Computed values

| Formula | Symmetry | Case | Theory | Remark | Result |
|---|---|---|---|---|---|
| ZnP2 | P-3m1 | on the lattice of HgP2 | r²SCAN+rVV10 | - | average nearest-neighbor distance ⟨dNN⟩ 2.589 Å; mean distance d_avg of the 12 nearest atoms from the Zn site 3.445 Å |
| orthorhombic WMoRu2 | No. 65 | - | HSE06 hybrid DFT | - | theoretical Eg 0.00 eV |
| Fe2Pd3Au | P4/mmm | - | HSEsol | - | net magnetic moment μ 1.28 μB/atom |
| tetragonal Ba4Cl3FAt4 | No. 121 | - | r²SCAN+rVV10+SOC | - | cell volume per atom 35.2 Å³/atom |
| orthorhombic Pb2Sb2O4BrCl | No. 38 | - | r2SCAN meta-GGA | without LO-TO splitting | highest phonon wavenumber at q = 0 (without LO–TO splitting) 570 cm^-1 |
| rhombohedral Sc4Au3In | No. 166 | - | DFT-LDA | - | cell volume per atom 18.9 Å³/atom |
| cubic TaRu2Cu | No. 225 | on the lattice of TaRu2Al | r2SCAN meta-GGA | - | average nearest-neighbor distance ⟨dNN⟩ 2.661 Å; mean distance d_avg of the 8 nearest atoms from the Cu site 2.661 Å |
| monoclinic Sc2SnTe | No. 12 | - | r2SCAN meta-GGA | - | theoretical density 5.409 g/cm³; average nearest-neighbor distance ⟨dNN⟩ 2.928 Å; average distance d_avg from Sn to the 6 nearest atoms 2.899 Å |
| tetragonal VRhZn | No. 129 | -1% biaxial strain in the (001) plane | GGA-PBEsol | - | frequency of the lowest Γ-point optical mode (negative values denote imaginary frequencies) 96.76 cm^-1 |
| CsSnGaF6 | P1 | -1.2% uniaxial strain along [001] | DFT-LDA | - | cell volume per atom 16.7 Å³/atom |
| orthorhombic Ba2Cu3S5 | No. 65 | +1% biaxial strain in the (001) plane | HSE06 hybrid DFT | - | cell volume per atom 24.6 Å³/atom |
| AlB2-type hafnium diboride | No. 191 | +2.25% biaxial strain in the (10-10) plane | HSE06 hybrid DFT | - | density of electronic states g(E) within roughly 0.2 eV on either side of the Fermi level 0.089 states/eV per atom; energy difference ΔE with respect to the unstrained lattice 19.25 meV/atom; mean in-plane stress σ∥ (positive = tensile) 13.31 GPa |